First-principles data

orthorhombic CoAu2CuSn2 [Immm, No. 71], -1.5% uniaxial deformation along [100]
functional: DFT-HSE06
remark: not the ground state; doubtful
strain energy Es: 1.080 meV per atom
uniaxial stress (+ tensile, − compressive): -1.149 GPa

rhombohedral Ba2ScBiO6 [R-3, No. 148], +1% equibiaxial strain in (0001)
functional: SevenNet-0 (machine-learned potential)
strain energy Es: 2.083 meV per atom
average in-plane stress (tensile positive): 2.160 GPa